First-principles data

A neutral La interstitial in SrLaIr [P3m1] (27 atoms per supercell) was studied in HSE06, where its average DOS within approximately ±0.4 eV of the Fermi level equals 0.524 states/eV per atom.
Cu2ZnSnSe2Te2 [Fmm2] was studied in r2SCAN, where its a-axis length equals 8.320 Å, its unit cell dimension b equals 8.417 Å and its unit-cell parameter c equals 11.80 Å.
Within r2SCAN, Cr(311) surface [Im-3m] (6.4 Å thick film) is found to have an average DOS within approximately ±0.2 eV of the Fermi level of 1.011 states/eV per atom.
The (010) surface of CaNb2O6 [C2/m] (3.8 Å film) was studied in HSE06, where its calculated Eg (direct) equals 4.986 eV.
Pd2AsTe(11-20) surface [P-6m2] (9.9 Å thick film) was studied in r2SCAN, where its electron work function equals 4.89 eV.
Within r2SCAN, a (001) film of Nb3WMo2 (about 14 Å thick ({110} on the underlying cubic axes), with Co for the outermost Mo) is found to have an electron work function of 4.35 eV.
ordered Sn0.75Ge0.25C [P-43m] was studied in PBEsol, where its average volume per atom equals 14.9 Å3/atom.
Ta2MoVS8 [Pmm2] was studied in r2SCAN+D3(BJ), where its average DOS within approximately ±0.4 eV of the Fermi level equals 0.316 states/eV per atom, its spin polarization around the Fermi energy equals -11.02 % and its highest spin magnetic moment among all atomic sites equals 1.304 μB.
Within HSE06, LiO(001) surface [Pnma] (6.2 Å thick film) is found to have a mean distance to the closest neighbouring atom of 1.683 Å, a geometric slab thickness excluding atomic radii of 4.441 Å and a minimum atomic pair distance r_min of 1.464 Å.
Within SOGGA, a La-on-Y substitution (site 3 of 3) in ordered Mg0.5Zn1.5Y [P-3m1] (1-in-12 replacement) (remark: doubtful: it includes the strain energy of another functional's geometry) is found to have a ΔE_sub of 0.27 eV.
Within r2SCAN-L, a neutral Al antisite on the As site in Ti6AlAs2 [P31m] (27 atoms per supercell) is found to have an average DOS within approximately ±0.4 eV of the Fermi level of 0.770 states/eV per atom.
Within PBEsol, a neutral Ag vacancy defect (site 1 of 2) in LiAg2BiCl6 [R3] (30 atoms per supercell) is found to have an average outward relaxation of the first-neighbor shell around the defect of 0.014 Å and a largest atomic shift in the host crystal of 0.885 Å.
Within r2SCAN, an Al-on-Zn substitution in Ti2Ir2Co2ZnGa [P-4m2] (1-in-4 replacement) is found to have an a-axis length of 4.235 Å, a unit-cell parameter c of 5.982 Å, an average bond length at the dopant site (8 nearest neighbors) of 2.572 Å and a volume change per atom of 0.181 %.
Within r2SCAN+D3(BJ)-ATM, Sn5Te6(110) surface [C2/m] (18.6 Å thick film) is found to have an electron work function of 4.70 eV.
Within HSE06, NbWMo4(010) surface [Cmm2] (6.7 Å thick film) is found to have an average DOS within approximately ±0.2 eV of the Fermi level of 0.662 states/eV per atom.
Ti2Mo2Rh [I4/mmm] was studied in HSE06, where its average DOS within approximately ±0.4 eV of the Fermi level equals 0.315 states/eV per atom.
TiSn2S2Te4 [C2/m] was studied in rev-vdW-DF2, where its average volume per atom equals 27.4 Å3/atom.
Within PET-OMat-S (machine-learned potential), Si3Ge2Sn [Cm] is found to have a Debye temperature from elastic constants of 373.8 K.
Mg2BiO4 [I4_1/amd] was studied in HSEsol (remark: doubtful: the run may have ended in a false, metastable or unconverged electronic or spin state), where its average DOS within approximately ±0.4 eV of the Fermi level equals 0.254 states/eV per atom.
Within PBEsol, a Gd-on-Ra substitution in Ra2VNbO6 [I4/mmm] (1-in-6 replacement) (remark: not the ground state) is found to have an a-axis length of 5.707 Å, a unit-cell parameter c of 8.027 Å, an average bond length at the dopant site (12 nearest neighbors) of 2.759 Å and a volume change per atom of -1.837 %.
CaCdOS [Pmm2] was studied in r2SCAN (remark: doubtful: the cell and its end members may not have kept one structure), where its mixing enthalpy with respect to Pmmn Ca2OS and Pmmn Cd2OS equals -12.42 meV per atom.
Within HSE06, SrPdNiZn(11-20) surface [R3m] (6.4 Å thick film) (remark: doubtful: it includes the strain energy of another functional's geometry) is found to have a surface formation energy of 0.99 J m⁻².
Ta2V2Cr7WMo4 [I-42m] was studied in PBEsol, where its ΔEf equals 0.03 eV per atom.
Within r2SCAN+D3(BJ), ordered Cd0.8Zn0.2S0.8Se0.2(010) surface [Imm2] (4.1 Å thick film) is found to have an E_vac − E_VBM of 6.00 eV.